Calculated properties

SrMgZnGa2 (I-4m2, No. 119) (2 GPa) was studied in PBEsol, where its lowest optical phonon frequency at Γ (imaginary shown as negative) equals 95.15 cm^-1.
Zr2TaC2 (C2/c, No. 15) was studied in MACE-MPA-0 (machine-learned potential), where its lowest optical phonon frequency at Γ (imaginary shown as negative) equals 88.92 cm^-1.
Within PET-MAD-S 1.6 (machine-learned potential), Cu2Se (Pn-3m, No. 224) is found to have a lowest optical phonon frequency at Γ (imaginary shown as negative) of -41.04 cm^-1.
TiNbMoAl5 (P4/mmm, No. 123) was studied in PBEsol, where its lowest optical phonon frequency at Γ (imaginary shown as negative) equals 135.0 cm^-1.
NiRu (P4/mmm, No. 123) was studied in r2SCAN, where its lowest optical phonon frequency at Γ (imaginary shown as negative) equals 182.9 cm^-1.
Within PBEsol, Ca3STe2 (I4/mmm, No. 139) is found to have a lowest optical phonon frequency at Γ (imaginary shown as negative) of 51.26 cm^-1.
Within PBEsol, NaIrF6 (R-3, No. 148) (remark: doubtful: two programs disagree under PBEsol) is found to have a lowest optical phonon frequency at Γ (imaginary shown as negative) of 50.36 cm^-1.
Within optPBE-vdW, MgScPtAu (F-43m, No. 216) is found to have a lowest optical phonon frequency at Γ (imaginary shown as negative) of 67.16 cm^-1.